{"compound": "Hf6O", "space_group": "P-31c", "system": "-1% (0001) biaxial strain", "method": "r2SCAN", "density of states N(E) averaged over approximately EF ± 0.4 eV [states/eV per atom]": 0.504, "strain energy per atom [meV per atom]": 3.616, "mean in-plane normal stress in the tension-positive convention [GPa]": -3.011}